Calculated properties

According to PET-OMAD-S (machine-learned potential), tetragonal MoZn intermetallic in I4/mmm (+2% biaxial (100) strain at constant perpendicular cell length) has an energy relative to the unstrained cell of 13.69 meV/atom and a mean in-plane stress, positive in tension of 7.123 GPa.
According to B1WC, trigonal KFeO6Cl in P312 (under 5 GPa) has a largest spin moment on one atom of 1.757 μB.